First-principles data

According to r²SCAN, Ta₄GeSi in P4/mcc has an electronic density of states near the Fermi level (within about 0.4 eV) of 0.547 states/eV per atom.

At the MS-B86bl level, a neutral Si vacancy in Y2SiSe in P4/mmm (32-atom cell, from the pure elements) (remark: doubtful: it includes the strain energy of another functional's geometry) shows a defect formation energy of 1.5 eV.

At the r²SCAN level, P_Se (next to 3 Ca and 3 La) in LaCa₂Se₃ in P-3m1 (1 in 12) shows a substitutional energy of 0.7 eV.

At the GGA-PBEsol level, neutral V_Ge (site 3 of 5) in SiGe₅N₈ in Pm (28-atom cell, from the pure elements) shows a defect formation energy of 9.5 eV.

At the r²SCAN level, Ta2AuAl in P4/mmm shows a lattice constant a of 2.864 Å and a length of lattice vector c of 8.202 Å.

According to GGA-PBEsol, neutral V_C (next to 6 Nb) in Al₂CrNb₃C₂ in P3m1 (32-atom cell) has an electronic density of states near the Fermi level (within about 0.4 eV) of 0.514 states/eV per atom.

According to HSE06, Ca_Ta in M'-TaYO₄ (1 in 4) (remark: doubtful: it includes the strain energy of another functional's geometry) has a substitutional energy of 9.0 eV.

At the HSE06 level, a neutral Mg-on-Ga antisite (9-fold site) in BaMg6Ga4 in P-6m2 (33-atom cell, from the pure elements) (remark: doubtful: it includes the strain energy of another functional's geometry) shows a defect formation energy of 1.6 eV.